Calculations on a (100)-oriented surface of Ag₂AlBO₄ (I4̄, tetragonal) (terminated by O over O, from the bulk band edges) with DFT (r2SCAN) yield an ionisation energy of 5.8 eV.
Calculations on TaMo₂Se₆ (C2/m, monoclinic) with r2SCAN+rVV10 yield an exfoliation energy of 21.3 meV/Å^2, an exfoliation energy of 71 meV/atom, an exfoliation energy from a more stable stacking of 21.6 meV/Å^2, a density of states D(E_F) of the free-standing layer of 0.16 per eV per atom and a monolayer work function of 5.06 eV.
With r2SCAN+rVV10, we obtain for a (011̄2)-oriented surface of Ba₃Al₃P₅ (R3̄c, rhombohedral) (terminated by Al over P and Ba) a change in distance of the outermost Al atoms from the slab midplane on relaxation of -0.33 Å.
With DFT (r2SCAN), we obtain for a V_{Si}[0] center in MgZnSi₂As₄ (I4̄, tetragonal) (site 2b at 0 0 0.5, Si-rich) (remark: ends as As on Si's site beside a vacancy of As) an E_f of 2.3 eV.